We ran DD-r2SCANH with spin-orbit coupling on Bi2SeS2 (R-3m) and found that its DD-r2SCANH minimum direct gap minus fundamental gap is 0.00 eV.